| Compound | Symmetry | System | expt. | Method | Remark | Result |
|---|---|---|---|---|---|---|
| Sr₂SH₂ | I4/mmm, No. 139 | - | - | r²SCAN | - | E_form -1.31 eV atom⁻¹ |
| La₂Cl₃I₃ | P-6, No. 174 | - | - | PBEsol | - | single-crystal elastic constant C13 27.88 GPa; single-crystal elastic constant C33 58.93 GPa; single-crystal elastic constant C44 22.14 GPa; isotropic Poisson ratio (VRH) 0.276; longitudinal wave velocity of the polycrystalline aggregate 3.246 km s⁻¹; transverse sound velocity v_t of the polycrystalline aggregate 1.804 km s⁻¹ |
| Sc3CuNi2 | P4/mmm | - | - | HSE06 | - | density of electronic states g(E) within roughly 0.2 eV on either side of the Fermi level 0.516 states/eV per atom |
| Mn₂Ge | P6₃/mmc, No. 194 | - | - | rev-vdW-DF2 | - | net spin moment 1.39 Bohr magnetons per atom |
| CsRbAl2S4 | C2 | - | - | MACE-MPA-0 (machine-learned potential) | - | volume 31.0 Å3/atom |
| KRb₃Sr₄Bi₄ | I4mm, No. 107 | - | - | PET-OMat-S (machine-learned potential) | - | volume 48.6 Å3/atom |
| BaSr₅Ni₂O₈ | C2, No. 5 | - | - | PET-OMat-S (machine-learned potential) | - | transverse sound velocity v_t of the polycrystalline aggregate 2.757 km s⁻¹; Debye characteristic temperature from elastic data 359.4 K |
| InGaS₂ | R3m, No. 160 | uniaxial strain ∥ [0001]: -1% | - | HSE06+D3(BJ) | - | theoretical energy gap 1.88 eV |
| BeHg₂MgTe₄ | I-4, No. 82 | - | - | LDA | doubtful: it includes the strain energy of another functional's geometry | E_form -0.35 eV atom⁻¹ |
| BaY₄Ca | P4/mmm, No. 123 | - | - | HSE06 | - | theoretical energy gap 0.00 eV |
| Au₂MgZn | P4/mmm, No. 123 | - | - | PBEsol | - | E_form -0.42 eV atom⁻¹ |
| BaLaTe₂ | P4/mmm, No. 123 | - | - | PBEsol | - | E_form -1.63 eV atom⁻¹ |
| D022 VPd₃ | I4/mmm, No. 139 | (001) in-plane biaxial strain of +2%, no out-of-plane cell relaxation | - | HISS | - | theoretical energy gap 0.00 eV |
| Zr2Zn3In | Pmm2 | - | - | SevenNet-0 (machine-learned potential) | - | frequency of the lowest Γ-point optical mode (negative values denote imaginary frequencies) 59.56 cm^-1 |
| Zr3N4 | R-3m | -1.6% biaxial strain in the (0001) plane | unstrained Zr3N4 (phase not stated): band gap = 2.2 eV (approximate value) | GW (G0W0 from HSE06) | - | theoretical energy gap 1.56 eV |
| BeS | P4₂/mnm, No. 136 | - | - | PET-MAD-S 1.6 (machine-learned potential) | - | volume 15.0 Å3/atom |
| Li2GeSe2Te | Imm2 | +3% biaxial strain in the (001) plane, other dimensions held | - | AM05 | - | E(ε) − E(0) 8.111 meV/atom; average in-plane stress (σ_xx + σ_yy)/2 (tensile > 0) 1.662 GPa |
| MgZnSe₂ | R3m, No. 160 | - | - | AFQMC | - | E_coh 3.222 eV atom⁻¹ |
| KYF₄ | P4/mmm, No. 123 | - | - | LDA | without LO-TO splitting | highest optical phonon frequency at Γ 428 cm^-1 |
| HfZrN₂ | I4₁/amd, No. 141 | - | - | SevenNet-0 (machine-learned potential) | - | frequency of the lowest Γ-point optical mode (negative values denote imaginary frequencies) -32.45 cm^-1 |
| Sc₃Ti₃Ru₂Al₄ | I4/mmm, No. 139 | +6.75% [100]/[001] shear strain | - | PET-MAD-S 1.6 (machine-learned potential) | - | frequency of the lowest Γ-point optical mode (negative values denote imaginary frequencies) 109.2 cm^-1 |
| ZrSiC2 | P3m1 | at 7.5 GPa | - | DSH | - | theoretical energy gap 1.31 eV |
| Mg2SeTe | P4/mmm | +3.38% shear strain between [100] and [001] | - | MGGAC | - | theoretical energy gap 1.67 eV |
| PbGe4SSe4 | R3m | - | - | PBEsol | doubtful: the gap is so narrow that the bands may be inverted | harmonic mean of the directional hole effective masses 0.189 m_e |
| Y₃CoNi₂ | P4/mmm, No. 123 | - | - | PBEsol | - | density of electronic states g(E) within roughly 0.2 eV on either side of the Fermi level 0.585 states/eV per atom; near-E_F spin polarization 5.14 %; Voigt–Reuss–Hill shear modulus 39.22 GPa; Young's modulus (Voigt–Reuss–Hill average) 103.3 GPa; single-crystal elastic constant C11 154.2 GPa; single-crystal elastic constant C12 61.01 GPa |
| MgAg₂SiS₄ | I-42m, No. 121 | under 4 GPa | - | PBEsol | without LO-TO splitting | highest optical phonon frequency at Γ 523 cm^-1 |
| LaMn2Ge2N | Cmmm | - | - | r²SCAN | - | net spin moment 0.00 Bohr magnetons per atom |
| YAlO₃ | P3m1, No. 156 | -3% isotropic strain within the (0001) plane | - | WC | - | theoretical energy gap 2.99 eV |
| Ti₂TaS₅Se | P3m1, No. 156 | - | - | MS1 | - | density of electronic states g(E) within roughly 0.2 eV on either side of the Fermi level 0.309 states/eV per atom |
| CaAgGa3 | I-4m2 | - | - | PET-OMat-S (machine-learned potential) | without LO-TO splitting | highest optical phonon frequency at Γ 227 cm^-1 |
| FeP | Cmcm, No. 63 | - | - | OFR2 | - | density of electronic states g(E) within roughly 0.2 eV on either side of the Fermi level 0.645 states/eV per atom; avg. Fermi velocity v_F 3.423 10⁵ m/s |
| TiNbCN | P-3m1, No. 164 | - | - | PET-MAD-S 1.6 (machine-learned potential) | - | B_0 255 GPa |